DFT results

crystal; space group; method; result
Pd3AgAu3; P63/m; DFT-r2SCAN; "volume-normalized absorption cross section of a small nanosphere in water (400–700 nm) 19 μm²/μm³; volume-normalized absorption cross section of a small nanosphere in water (700–1350 nm) 5.2 μm²/μm³"
Ca2RhCu2; Immm; DFT-r2SCAN; "hyperbolic spectral bandwidth Δ(ħω) 0.00 eV; average imaginary part of the interband relative permittivity (800–2500 nm) 24"